Calculated properties

Q: What does DFT-PBEsol give for BaCuPS4 (I-4, #82)?
A: The V/N is 25.2 A^3/atom.

Q: What does rVV10 give for TaNbAgS4 (P3m1, #156)?
A: The V/N is 19.4 A^3/atom.

Q: What does DFT-r2SCAN give for SrIrCuZn (R3m, #160)?
A: The V/N is 21.2 A^3/atom.

Task: estimate the r2SCAN+SOC result for Au3ZnSn3 (R-3, #148).
Answer: V/N 22.7 A^3/atom

Task: estimate the DFT-r2SCAN result for Ti2Nb3MoSi2 (C2, #5).
Answer: V/N 15.8 A^3/atom

Q: What does DFT (LDA) give for Zr3Rh2PdAl2In (Amm2, #38)?
A: The V/N is 17.1 A^3/atom.

Task: estimate the DFT-r2SCAN result for Au7In6Sb2 (P-3m1, #164).
Answer: V/N 23.2 A^3/atom

Q: What does DFT-r2SCAN give for CdB2 (P6/mmm, #191)?
A: The V/N is 11.2 A^3/atom.

Q: What does PET-OMat-S (machine-learned potential) give for MgMnIn4Se7S (Cm, #8)?
A: The V/N is 26.1 A^3/atom.

Q: What does DFT (LDA) give for Hg2SeTe (Fdd2, #43)?
A: The V/N is 30.9 A^3/atom.

Task: estimate the DFT-PBEsol result for In3GaAs4 (P3m1).
Answer: V/N 26.8 A^3/atom

Q: What does DFT-r2SCAN give for Hf2Pt12AlGa (I4/mmm)?
A: The V/N is 15.5 A^3/atom.

Q: What does AM05 give for TiHf5Zr3 (P-62m, #189)?
A: The V/N is 21.2 A^3/atom.

Task: estimate the DFT-PBEsol result for TiNb5CoNi5 (Imm2, #44).
Answer: V/N 13.7 A^3/atom

Task: estimate the DFT-r2SCAN result for IrRu4Ni3 (P2/m, #10).
Answer: V/N 12.7 A^3/atom

Task: estimate the DFT-HSE06 result for CsRbK2Pd2Te4 (C2, #5).
Answer: V/N 35.5 A^3/atom